DFT results

Q: What does AM05 give for Ge6C [R3m]?
A: The density of states within about 0.4 eV of the Fermi level is 0.090 states/eV per atom.